Simulation summary

Within r²SCAN, a neutral Fe_Mg center in MgLa2FeO6 (No. 148) (cell size N_atoms = 40) is found to have a mean density of states in a window of roughly ±0.4 eV centred on E_F of 0.190 states/eV per atom, a spin polarization ratio near the Fermi energy of 32.98 %, a total spin moment per cell of 21.98 μB and a largest on-site spin moment of 3.961 μB.

Within PBEsol, a neutral v_Ge center in Sc2GeSe (No. 166) (cell size N_atoms = 28) is found to have a mean density of states in a window of roughly ±0.4 eV centred on E_F of 0.326 states/eV per atom.

Within PBEsol, VFe5Pd2 (No. 139) (remark: doubtful) is found to have a mean density of states in a window of roughly ±0.4 eV centred on E_F of 0.891 states/eV per atom, a spin polarization ratio near the Fermi energy of -46.15 % and a largest on-site spin moment of 2.331 μB.

A Fe_Mn center in Mn2CoPtNi2Al2 (No. 115) (1/8 substitution) was studied in PBEsol, where its mean density of states in a window of roughly ±0.4 eV centred on E_F equals 0.546 states/eV per atom, its spin polarization ratio near the Fermi energy equals -2.90 %, its total spin moment per cell equals 32.86 μB and its largest on-site spin moment equals 3.190 μB.

Ta3Sn (No. 123) was studied in PBEsol, where its mean density of states in a window of roughly ±0.4 eV centred on E_F equals 0.698 states/eV per atom.

Within optB86b-vdW, Pd substituting for Au in Nb6RhAu (Pm-3) (1 in 4) is found to have a mean density of states in a window of roughly ±0.4 eV centred on E_F of 1.038 states/eV per atom.

Within HSE03, Ti substituting for Mo in VMo2CrN4 (P-6m2) (1 in 8) is found to have a mean density of states in a window of roughly ±0.4 eV centred on E_F of 0.360 states/eV per atom.

A neutral v_Sr center in BaSrPdAg (No. 216) (cell size N_atoms = 32) was studied in PBEsol, where its mean density of states in a window of roughly ±0.4 eV centred on E_F equals 0.457 states/eV per atom.

Within PBEsol, CoGa2 (No. 225) is found to have a mean density of states in a window of roughly ±0.4 eV centred on E_F of 0.615 states/eV per atom.

HfTaTi2Se8 (No. 12) was studied in SOGGA, where its mean density of states in a window of roughly ±0.4 eV centred on E_F equals 0.439 states/eV per atom.

A Ca_Ag center in PtAg3 (No. 221) (1/24 substitution) was studied in PBEsol, where its mean density of states in a window of roughly ±0.4 eV centred on E_F equals 0.296 states/eV per atom.

Within PBEsol, a Pd_Co center (next to 9 Co and 3 Ni) in Co3Ni3Cu (No. 160) (x_Pd = 8.33%) is found to have a mean density of states in a window of roughly ±0.4 eV centred on E_F of 1.121 states/eV per atom, a spin polarization ratio near the Fermi energy of -60.73 %, a total spin moment per cell of 24.98 μB and a largest on-site spin moment of 1.702 μB.

Hf4CuZn (P4/mcc) was studied in HSE06, where its mean density of states in a window of roughly ±0.4 eV centred on E_F equals 0.830 states/eV per atom.

A neutral Zr vacancy in Zr2PtGe2 (P4/mbm) (30-atom cell) was studied in HISS (remark: doubtful: the average over energy may be far from the value at the Fermi level itself, and can even change the other way), where its mean density of states in a window of roughly ±0.4 eV centred on E_F equals 0.313 states/eV per atom.

Within PBEsol, a substitutional vanadium impurity at the Cr site (site 3 of 3) in MoCr7 (No. 166) (1/28 substitution) is found to have a mean density of states in a window of roughly ±0.4 eV centred on E_F of 0.784 states/eV per atom.

Within r²SCAN, Cu substituting for Pd in Ir2PdZn4 (I4/mmm) (1 in 4) is found to have a mean density of states in a window of roughly ±0.4 eV centred on E_F of 0.247 states/eV per atom.

Within r²SCAN, C15 TiCo2 (No. 227) is found to have a mean density of states in a window of roughly ±0.4 eV centred on E_F of 1.300 states/eV per atom.

A P_C center in ScMnFe2C (No. 123) (1/8 substitution) was studied in HSE06, where its mean density of states in a window of roughly ±0.4 eV centred on E_F equals 0.312 states/eV per atom, its spin polarization ratio near the Fermi energy equals -27.05 %, its total spin moment per cell equals 36.61 μB and its largest on-site spin moment equals 3.650 μB.

Within PBEsol, a Cd_Ga center in Ca3GaO (No. 221) (1/8 substitution) is found to have a mean density of states in a window of roughly ±0.4 eV centred on E_F of 0.561 states/eV per atom.

TaNb2MoS8 (No. 25) was studied in LDA, where its mean density of states in a window of roughly ±0.4 eV centred on E_F equals 0.587 states/eV per atom.

Within PBEsol, a neutral v_Sn center in Sc3Ir2NiSn3 (No. 157) (cell size N_atoms = 27) is found to have a mean density of states in a window of roughly ±0.4 eV centred on E_F of 0.476 states/eV per atom.

An Al_Ge center in Hf3Ru4Ge (No. 47) (1/4 substitution) was studied in r²SCAN, where its mean density of states in a window of roughly ±0.4 eV centred on E_F equals 0.169 states/eV per atom.

Within HSE06, a neutral Ni-on-Pt antisite (site 2 of 4) in TiPt4Ni3Si8 (Pm) (32-atom cell) is found to have a mean density of states in a window of roughly ±0.4 eV centred on E_F of 0.292 states/eV per atom.

Within SCAN+rVV10, HfIr3Ge4 (No. 6) is found to have a mean density of states in a window of roughly ±0.4 eV centred on E_F of 0.416 states/eV per atom.